* LaPt$_3$Si in #25, $\mathrm{Ga_{Si}}$, site fraction 1/6: PET-MAD-S 1.6 (machine-learned potential) ΔE$_{sub}$ 0.81 eV
* InGaSe$_2$ in #164: PET-OMat-S+D3(BJ) (machine-learned potential) atomic volume 27.0 Å^3/atom